Calculations on LaMg2Ag4 (space group No. 139) with r²SCAN yield a resistivity–mean free path product along the worst axis of 14.2 ×10⁻¹⁶ Ω m².
With r²SCAN, we obtain for YPt2Al2 (space group No. 139) a resistivity–mean free path product along the worst axis of 16.3 ×10⁻¹⁶ Ω m².
With r²SCAN, we obtain for Ca3Au9Ga2 (space group Pnnm) a resistivity–mean free path product along the worst axis of 25.4 ×10⁻¹⁶ Ω m².
With r²SCAN, we obtain for Co2N (space group No. 65) a resistivity–mean free path product along the worst axis of 89.8 ×10⁻¹⁶ Ω m².
With r2SCAN+rVV10, we obtain for AuSn2Se4 (space group No. 9) a resistivity–mean free path product along the worst axis of 49.3 ×10⁻¹⁶ Ω m².
Calculations on Y2ZnGe (space group No. 11) with r²SCAN yield a resistivity–mean free path product along the worst axis of 32.0 ×10⁻¹⁶ Ω m² and a current spin polarisation P of 32 %.
Calculations on NiPt3Te8 (space group No. 12) with r2SCAN+rVV10 yield a resistivity–mean free path product along the worst axis of 27.5 ×10⁻¹⁶ Ω m² and a current spin polarisation P of 13 %.
Calculations on Sr3Sn4 (space group No. 63) with r²SCAN yield a resistivity–mean free path product along the worst axis of 81.0 ×10⁻¹⁶ Ω m².